* InSiS<sub>3</sub> in C2/m, 2D sheet, 1 ML: HSE06+D3 (remark: doubtful: this method may have relaxed the cell to another structure than the given one) electron effective mass 0.36 m₀
* Zn2TaNb3N8 in R-3m: mBEEF electron effective mass 0.17 m₀
* ordered AuInTe<sub>0.75</sub>Se<sub>1.25</sub> in P1: DFT (r2SCAN) electron effective mass 0.36 m₀
* ZnCaO<sub>2</sub> in Pnma: DFT (r2SCAN) electron effective mass 0.36 m₀